According to r2SCAN+rVV10, Ba7Bi3O2 in I4/mmm has a shear modulus of 19 GPa and an elastic modulus of 49 GPa. According to r2SCAN+rVV10, LaPrTe2 in R-3m has a ratio of the second-largest to the largest principal plasma energy of 1, a solar absorptivity of a planar surface of 47 %, a −Re(ε)/Im(ε) at a wavelength of 800 nm of 1.47, a spectral reflectance at 800 nm of 66 % and a reflectance difference between polarizations at 800 nm of 10 points. At the r2SCAN+U level, MgNiO$_{2}$ in I4$_{1}$/amd shows a net magnetization of 0.00 μ_B/atom. According to DFT-r2SCAN, CuInSeS in Pmm2 has an average volume per atom of 22.8 A^3/atom. According to GW (G₀W₀@r2SCAN), La$_{2}$(N$_{3}$)NF$_{2}$ in C2/m (start: r²SCAN) has a calculated bandgap energy of 3.94 eV. According to strained cells' stresses (r2SCAN+rVV10), ordered GeAs$_{1.5}$P$_{0.5}$ in Pmm2 (temperature: 900, bands: hse06, carriers: holes, doping: 19) has a longitudinal elastic constant c$_{l}$ (input to AMSET) of 69 GPa. According to r2SCAN+rVV10, Nd$_{2}$BiO$_{2}$ in I4/mmm (remark: 4f levels left out) has a calculated bandgap energy of 0.00 eV. At the DFT-r2SCAN level, ordered LaGa$_{1.5}$Al$_{0.5}$N$_{3}$ in P1 shows a net magnetization of 0.00 μ_B/atom. At the DFT-r2SCAN level, Lu$_{3}$VO$_{7}$ in C2/m shows a bulk modulus K of 119 GPa. At the DFT-PBEsol level, ScMoN$_{2}$ in P6$_{3}$/mmc shows a theoretical density of 6.87 g/cc, an energy relative to competing phases of 104 meV atom⁻¹ and a density of states at the Fermi level of 0.76 per eV per atom. According to DFT-r2SCAN, ScSi in Pnma has a formation energy from the elements of -0.86 eV atom⁻¹. At the r2SCAN+rVV10 level, CsBeSb in I4/mmm shows a net magnetization of 0.00 μ_B/atom.